platinum digermanide (space group P-1) by HSE12s => density of states within about 0.4 eV of the Fermi level 0.347 states/eV per atom
Cs2BeO2(010) surface (space group C2/m), 8.8 Å film by DFT-PBEsol => surface energy 0.2 J/m2
RuCoCu2Al6(11-20) surface (space group P3m1), 6.1 Å film by DFT-PBEsol => density of states within about 0.2 eV of the Fermi level 0.551 states/eV per atom
BaCaSn (space group Pnma), (001) surface, 19.1 Å film by DFT-HSE06 => electron affinity 1.9 eV
Ba2PtCu (space group R3m), (11-20) surface, 4.4 Å film by r2SCAN+SOC (remark: doubtful: it includes the strain energy of another functional's geometry) => surface energy 0.6 J/m2
w-boron nitride, Cr_{B}, 1 in 24 by LMBJ => net spin moment of the cell 3 μB, largest spin moment on one atom 2.661 μB
Ag3MnF7 (space group Cm), (010) surface, 3.5 Å film by DFT-PBEsol => largest spin moment on one atom 2.416 μB
Ta2NbW2Mo4(100) surface (space group C2/m), 12.8 Å film by DFT-PBEsol => work function 4.3 eV
Sc5Bi4Se(100) surface (space group I4/mmm), 8.3 Å film by optPBE-vdW => theoretical band gap 0.0 eV
ScAg2Sb (space group P4/mmm), Ta substituting for Sc, 1 in 8 by MACE-MPA-0 (machine-learned potential) => substitution energy 2.5 eV
AgPbAsS3(001) surface (space group P2_1/c), 7.2 Å film by vdW-DF-C09 (remark: doubtful: it includes the strain energy of another functional's geometry) => surface energy 0.5 J/m2
Ti3Sb (space group I4/mcm) by PET-OMat-S (machine-learned potential) => formation energy -0.3 eV/atom